Within hybrid DFT (HSE06), an Se-for-N substitution at a dangling-bond N back-bonded to two Si, near the Si3N4/Al0.25Ga0.75N interface on the polar faces (1.8 Å into the amorphous Si3N4 from interface 2, the N face, (000-1), of Al0.25Ga0.75N against Si3N4) (remark: one site in one model) is found to have a net spin moment (charge state 0) of 0.00 μB, a length of the Se atom's shortest bond, to Si (charge state 0) of 2.243 Å and an intrinsic atomic orbital (IAO) charge of the Se atom (charge state 0) of -0.29 e.
Within B3LYP-D4/C-PCM, the second reaction intermediate of aqueous-phase cleavage of SiF3-NHCH3, a SiCN cluster model, at the Si-N bond by HF accompanied by H3O⁺ (3 further explicit waters, etchant at 1 mol/L, its parts already together, associative path; at this point: adduct) is found to have a Si-N distance (bond to the leaving group) of 1.938 Å, a Si-O distance (new bond) of 1.894 Å and an angle between the new bond and the bond to the leaving group of 87 degrees.
substitutional Co on Ti sites at the (131) twin boundary of C54-TiSi2 (substituting for Ti 0.4 Å from the boundary plane, one solute atom per 0.73 nm², with a the shortest axis and c the longest) was studied in DFT (r2SCAN) (remark: not checked against measurements), where its segregation energy from a substitutional site in bulk TiSi2 (negative if bound) equals 0.02 eV.
Within r²SCAN on HSE06 geometries, Tc on Al's site in alpha-Al2O3 [R-3c] (charge +2, spin 1, about C1 symmetry, nucleus: O with 1 Tc at 1.85 Å and 3 Al at 1.90 to 2.12 Å, 1.85 Å from the atom with the most spin) (remark: in a test radical the isotropic part was over 25% off the all-electron value) is found to have an isotropic ¹⁷O hyperfine coupling a of -3.16 MHz and an axial ¹⁷O hyperfine coupling b (A∥ = a + 2b) of -7.01 MHz.
the gas-phase dissociative ionization e⁻ + CuCp(NH3) → CuCp + NH3⁺ + 2 e⁻ was studied in CCSD(T)//ωB97X-D3(BJ) (remark: not checked against measurements), where its thermochemical threshold energy at 0 K equals 11.73 eV.
Within r²SCAN+rVV10, a gain peak (mostly the symmetric C-H stretch of CH3 bonded to In) in the infrared difference spectrum (after less before, reacting groups only, field normal to the surface, 20 cm-1 line width) of the step InMe3 → InMe2* + Me* on Ru(0001), with a quarter layer of O in hcp hollows (2×2) (1.0 nm² cell) (remark: such values missed their lab check in r2SCAN+rVV10; the product may have lower forms) is found to have a harmonic wavenumber of 3022 cm-1.
Hf-site W (W_Hf) in o-hafnia [Pca21] (charge 0, spin 1, about C1 symmetry, nucleus: W with 7 O at 2.04 to 2.25 Å, part of the defect and with the most spin) was studied in DD-PBE0 on HSE06 geometries (remark: transition-metal guests' couplings missed their lab check; the electron may be partly the host's own; the orbital term is left out, and may be large; the isotropic part lacks core polarization), where its axial ¹⁸³W hyperfine coupling b (A∥ = a + 2b) equals 9.01 MHz.
Within HISS, a Li–vacancy defect pair (Li_Ga–V_O) in beta-gallium(III) oxide (on the Ga site with 6 O neighbours at a mean 2.00 Å and the O site with 3 Ga neighbours at a mean 1.87 Å, net spin 1 μB at charge -1 and 0 μB at charge -2, in a metastable form at charge -1) (remark: one charge is never the lowest (negative U); the host also self-traps holes; such values missed their lab check) is found to have an emission width at 0 K (hole capture at charge -2) of 0.55 eV.